{"formula": "tetragonal MgCd3Te4", "sg": "I-42m", "case": "H interstitial (H_{i})", "xc": "DFT (r2SCAN)", "binding energy of one added H atom [eV]": -1.95, "volume that one added H atom takes up [Å³]": 18.8, "change of the cell's net moment with one H atom added [μB]": 1}
{"formula": "triclinic Bi5Ti2Ta15Nb2O54(001) surface", "sg": "P1", "xc": "DFT (r2SCAN)", "surface energy [J/m²]": 1.00}
{"formula": "tetragonal Ti6Re2Os3Hg5", "sg": "P4/mmm", "xc": "r²SCAN+rVV10", "calculated band gap [eV]": 0.00}
{"formula": "hexagonal Sr3Yb2As3(10-10) surface", "sg": "P6_3/mcm", "xc": "DFT (r2SCAN)", "remark": "on the Sr side of (10−10), with the saddle 0.26 eV below the gas", "barrier to splitting gaseous NH3 in r2SCAN [eV]": 0.00}
{"formula": "tetragonal Zn2SiS4", "sg": "I-4", "xc": "DFT (r2SCAN)", "magnetic moment [μB per atom]": 0.00}
{"formula": "monoclinic Li2ZrO3", "sg": "C2/m", "xc": "DFT (r2SCAN)", "formation energy [eV per atom]": -2.92, "experiment": "Li2ZrO3 (C2/c): formation enthalpy -1760.2 kJ/mol (298.15 K)"}
{"formula": "hexagonal GeTe2", "sg": "P6_3mc", "xc": "r²SCAN+D4", "formation energy [eV per atom]": 0.10}
{"formula": "tetragonal NaTa9Bi2", "sg": "P4/mmm", "xc": "DFT (r2SCAN)", "volume [Å³ per atom]": 20.3}
{"formula": "monoclinic Ba6Pd3Au", "sg": "P2_1/m", "xc": "DFT (r2SCAN)", "magnetic moment [μB per atom]": 0.00}
{"formula": "Li2Mg3Ge2Se8", "sg": "P-4", "xc": "DFT (r2SCAN)", "volume [Å³ per atom]": 25.1}
{"formula": "tetragonal CsLiCa2Tc2O10", "sg": "P4/nmm", "xc": "DFT (r2SCAN)", "density [g/cm³]": 3.58, "energy above competing phases [meV/atom]": 43, "cohesive energy [eV/atom]": 5.10}
{"formula": "cubic Ba2Ga6Sn9Sb2", "sg": "F-43m", "xc": "r²SCAN+rVV10", "density [g/cm³]": 5.54, "energy above competing phases [meV/atom]": 22, "cohesive energy [eV/atom]": 3.42}
{"formula": "tetragonal Ti4NiCd2", "sg": "I4/mmm", "xc": "DFT (r2SCAN)", "shear modulus [GPa]": 49, "Young's modulus [GPa]": 126}
{"formula": "cubic CsCuTe", "sg": "P2_13", "xc": "r²SCAN+rVV10", "density [g/cm³]": 5.61, "cohesive energy [eV/atom]": 3.12}
{"formula": "rhombohedral Mn5O8", "sg": "R-3m", "xc": "r²SCAN+U", "magnetisation [T]": 1.59, "lead of parallel spins over the best other order [meV per magnetic atom]": 3}
{"formula": "orthorhombic CsLiB2C14", "sg": "Pmm2", "xc": "DFT (r2SCAN)", "shear modulus [GPa]": 74, "Young's modulus [GPa]": 183}